At the transition-state theory on rev-vdW-DF2//r2SCAN+rVV10 level, the reaction O-H* + Ru(EtCp)2 → O-Ru(EtCp)* + EtCpH (Ru(EtCp)2 = bis(ethylcyclopentadienyl)ruthenium) at a full inhibitor layer of (dimethylamino)dimethyl(octyl)silane (bound by SiMe2(nOct)(NMe2) + H* → SiC10H23* + C2H7N; 2.8 per nm²), less one molecule per cell, on amorphous SiO$_2$ with 4.1×10¹⁴ OH/cm² (1.45 nm² cell, gas at 10 Pa) (remark: not checked against measurements; one patch of a glass that a learned potential made; the reference layer relaxed to a lower form; the separated products may be too high; the slab has a lower form; with estimated vibrations) shows an Arrhenius activation energy for product desorption into the gas phase at 250 °C of 0.87 eV and a log10 of the rate coefficient for desorption of the gaseous product in s⁻¹ at 250 °C of 12.1.

At the transition-state theory on HSE06-D3(BJ)//r2SCAN+rVV10 level, the reaction O-H* + Ge2H6 → O-GeH3* + GeH4 on amorphous HfO$_2$ with 6.7×10¹⁴ OH/cm² (1.19 nm² cell, gas at 10 Pa) (remark: not checked against measurements; one patch of a glass that a learned potential made) shows an Arrhenius activation energy for product desorption into the gas phase at 250 °C of 0.45 eV and a log10 of the rate coefficient for desorption of the gaseous product in s⁻¹ at 250 °C of 9.7.